Compound  Symmetry  Case  Functional  Remark  Result
diamond cubic Si  Fd-3m  interstitial Si, charge -1, spin 1/2, about C2v symmetry, nucleus: Si with 4 Si at 2.35 to 2.36 Å, 6.72 Å from the atom with the most spin, mean of 4 alike  PBEsol on HSE06 geometries  probably depends on the cell's size; sensitive to the k-mesh  net spin on the atom (in its Voronoi cell) 0.006 electrons
monoclinic HfO2  P21/c  complex formed by a F-for-O substitution and a C-for-O substitution, charge +2, spin 1/2, on the O site with 3 Hf at a mean 2.08 Å and the O site with 3 Hf at a mean 2.08 Å, about C1 symmetry, nucleus: F with 3 Hf at 2.15 to 2.25 Å, part of the defect, 2.74 Å from the atom with the most spin  PBEsol on HSE06 geometries  -  net spin on the atom (in its Voronoi cell) 0.015 electrons
3C-SiC  F-43m  Si vacancy, 3C polytype, charge -1, spin 3/2, about Td symmetry, nucleus: C with 4 Si at 1.88 to 1.91 Å, 2.96 Å from the atom with the most spin, mean of 12 alike  r²SCAN on HSE06 geometries  -  net spin on the atom (in its Voronoi cell) 0.033 electrons
α-quartz SiO2  P3221  complex formed by a native O interstitial and a Ge-for-Si substitution, charge -1, spin 1/2, about C1 symmetry, nucleus: Si with 4 O at 1.60 to 1.62 Å, 4.25 Å from the atom with the most spin  r²SCAN on HSE06 geometries  -  net spin on the atom (in its Voronoi cell) -0.001 electrons
β-Si3N4  P63/m  As-for-N substitution, charge -1, spin 1/2, on the N site with 3 Si at a mean 1.74 Å, about C1 symmetry, nucleus: Si with 3 N at 1.75 to 1.77 Å, 1 As at 2.25 Å and 1 Si at 2.44 Å, with the most spin  r²SCAN on HSE06 geometries  this charge is never the stable one  net spin on the atom (in its Voronoi cell) 0.329 electrons
sinoite (Si2N2O)  -  complex formed by a C-for-N substitution and a C-for-N substitution, charge +1, spin 1/2, about C1 symmetry, nucleus: Si with 1 O at 1.59 Å, 1 N at 1.70 Å and 2 C at 1.82 to 1.84 Å, 1.82 Å from the atom with the most spin  HSE06 hybrid DFT  this charge is never the stable one  net spin on the atom (in its Voronoi cell) 0.024 electrons; net s spin on the atom (in its PAW sphere) -0.002 electrons; net p spin on the atom (in its PAW sphere) -0.006 electrons; net d spin on the atom (in its PAW sphere) 0.011 electrons